DFT results

GeTe, sheet, +3% biaxial strain in its plane | RPBE | ionization energy 4.63 eV
ordered W0.5Mo0.5S2, atomically thin sheet, in the WMoSe4 lattice | LAK | ionization energy 5.83 eV
PbSnI6, atomically thin sheet, biaxial strain ε∥ = +2.4% | PBEsol | ionization energy 6.27 eV
SnGeSb4Te8, sheet, +1% biaxial strain in its plane | SCAN | ionization energy 4.78 eV
HgBr2, sheet | r2SCAN | ionization energy 7.35 eV
CdCl2, sheet | PBE | ionization energy 8.05 eV
GeBi2Te4, atomically thin sheet | PBEsol | ionization energy 5.16 eV
TiSSe, atomically thin sheet, in the SnSSe lattice | MS2 (remark: doubtful) | ionization energy 6.18 eV
MgSn5O6, atomically thin sheet | PBEsol (remark: doubtful) | ionization energy 5.05 eV
PbZnTe2, atomically thin sheet, biaxial strain ε∥ = -0.5% | revPBE+D3(BJ) (remark: doubtful) | ionization energy 5.24 eV
HfW2S3Se3, atomically thin sheet, biaxial strain ε∥ = +1.5% | PBEsol (remark: doubtful) | ionization energy 5.70 eV
BiSbSe3, sheet | PBEsol | ionization energy 5.57 eV